DFT results

TiAs2 in Pnnm by DFT (PBEsol) => E_form -0.7 eV per atom
Sc3GaO6 in R-3 by r2SCAN meta-GGA => E_form -3.4 eV per atom
SrMn3(PO4)3 in Imma by r²SCAN+U => E_form -2.6 eV per atom
Pr2Zn2I in P63/mmc by r²SCAN+rVV10 => E_form -0.7 eV per atom
PbAl2Ge2O8 in P21/c by r²SCAN+rVV10 => E_form -2.3 eV per atom
Zr3N4 in C2/m by r2SCAN meta-GGA => E_form -1.8 eV per atom
LaYBi in P4/nmm by r2SCAN meta-GGA => E_form -0.9 eV per atom
Ti3AgN in Cmcm by r2SCAN meta-GGA => E_form -0.8 eV per atom
antiperovskite Eu3PbO by r2SCAN meta-GGA => E_form -1.7 eV per atom
Sc8RePt2 in C2/m by r2SCAN meta-GGA => E_form -0.6 eV per atom
Pd2TlPb3 in Fmm2 by r2SCAN meta-GGA => E_form -0.2 eV per atom
NdZrIr in Pnma by r2SCAN meta-GGA => E_form -0.7 eV per atom